DFT results

[r²SCAN+D3(BJ)] W2MoSeS3Te2 (Cm, #8): mean electron effective mass = 0.66 electron masses
[DFT-PBEsol] MgCd2Zn3O6 (P31m, #157): mean electron effective mass = 0.13 electron masses